crystal & symmetry & theory & result \\
\hline
Ba1 La2 O7 Ru1 & P2₁/c & r²SCAN & elastic stiffness C11 137 GPa; elastic stiffness C12 62.5 GPa; elastic stiffness C13 70.1 GPa; elastic stiffness C22 178 GPa; elastic stiffness C23 72.0 GPa; elastic stiffness C33 195 GPa \\
Ag2CdGeO4 & I-4 & r²SCAN & elastic stiffness C16 5.7 GPa \\
Fe3 Pt13 & Amm2 & r²SCAN & elastic stiffness C11 381 GPa; elastic stiffness C12 175 GPa; elastic stiffness C13 186 GPa; elastic stiffness C22 359 GPa; elastic stiffness C23 183 GPa; elastic stiffness C33 375 GPa \\
ZrTi2Pd4As4 & Pm & r²SCAN & elastic stiffness C44 48.9 GPa; elastic stiffness C55 47.5 GPa; elastic stiffness C66 72.6 GPa; elastic stiffness C15 -1.3 GPa; elastic stiffness C25 2.5 GPa; elastic stiffness C35 3.8 GPa \\
Se3 Sn2 Te1 Y6 & C2/m & r²SCAN+rVV10 & elastic stiffness C44 68.9 GPa; elastic stiffness C55 33.7 GPa; elastic stiffness C66 32.9 GPa; elastic stiffness C15 17.1 GPa; elastic stiffness C25 -10.0 GPa; elastic stiffness C35 -7.9 GPa \\
Ba5 Sb4 & Cmce & r²SCAN+rVV10 & elastic stiffness C44 14.1 GPa; elastic stiffness C55 19.7 GPa; elastic stiffness C66 7.5 GPa \\
Ca1 Fe5 O7 & Cmcm & r²SCAN+U & elastic stiffness C11 278 GPa; elastic stiffness C12 116 GPa; elastic stiffness C13 133 GPa; elastic stiffness C22 222 GPa; elastic stiffness C23 112 GPa; elastic stiffness C33 212 GPa \\
stannous fluoborate & C2/m & r²SCAN+rVV10 & elastic stiffness C11 62.2 GPa; elastic stiffness C12 20.8 GPa; elastic stiffness C13 49.2 GPa; elastic stiffness C22 70.4 GPa; elastic stiffness C23 28.4 GPa; elastic stiffness C33 115 GPa \\